crystal & system & theory & remark & result \\
\hline
a-InGaZnO (In:Ga:Zn = 2:2:1) & O atom (bonded to 2 In and 1 Ga; 3.55 Å from the defect) at interstitial H (charge -1; as a hydroxyl; nearest metals Zn at 2.5 Å, In at 2.6 Å, In at 2.6 Å, Zn at 2.9 Å and Ga at 3.0 Å) & HSE06 on r²SCAN geometries & such values missed their lab check; a learned potential made the glass; metals trap two of the electrons, and in HSE06 such forms are almost never as stable as charge +1; includes a lasting rearrangement of the glass & ¹⁷O C_Q 5.20 MHz \\
a-InGaZnO (In:Ga:Zn = 5:1:3) & O atom (bonded to 2 In and 2 Zn at 1.92 to 2.34 Å), quenched, defect-free, sample ID 1 & r2SCAN meta-GGA & such values missed their lab check; a learned potential made the glass & ¹⁷O C_Q -3.30 MHz; EFG asymmetry parameter η 0.58 \\
amorphous InGaZnO4 (cooled at 270 K/ps) & O atom (neighbours Zn at 1.96 Å (which has 2 O), Zn at 1.97 Å (4 O), In at 2.16 Å (6 O), In at 2.23 Å (5 O); 3.18 Å from the defect) at interstitial H (charge -1; as H on metal; nearest metals Zn at 1.6 Å, Ga at 2.4 Å, Ga at 2.6 Å, Zn at 3.3 Å and Zn at 3.4 Å) & HSE06 on r²SCAN geometries & such values missed their lab check; a learned potential made the glass; usually not the lowest form at this charge; includes a lasting rearrangement of the glass & ¹⁷O C_Q 1.73 MHz; EFG asymmetry parameter η 0.59 \\
a-Ga-Zn-O (cation ratio Ga:Zn = 1:1) & O atom (bonded to 3 Ga; to 3 Ga and 1 Zn without the defect; 3.89 Å from the defect) at an O vacancy (charge +2; the missing O was bonded to 1 Ga and 3 Zn; nearest metals Ga at 2.1 Å, Zn at 2.2 Å, Zn at 2.2 Å, Zn at 2.2 Å and Ga at 3.0 Å) & LAK on r²SCAN geometries & such values missed their lab check; a learned potential made the glass; includes a lasting rearrangement of the glass & ¹⁷O C_Q 4.12 MHz \\